PBEsol+DMFT predicts that the (100) surface of Fe5Ga (Cmmm) (3.9 Å film) has a highest long-lived on-site d-electron moment in the paramagnetic (PM) phase of 2.529 Bohr magnetons and a largest instantaneous d-electron local moment of 2.744 Bohr magnetons.
PBEsol predicts that a tetragonal BiCdBaF(100) slab (P4/nmm) (6.9 Å film) has a CBM depth below vacuum of 2.7 eV.
HSE06 gives an orthorhombic Ni2CoMoSi5(010) slab (Imm2) (3.8 Å film) a calculated band gap E_g of 0.0 eV.
r²SCAN+rVV10 gives a monoclinic HfMg2O4(100) slab (C2/m) (5.3 Å film) a CBM depth below vacuum of 1.8 eV.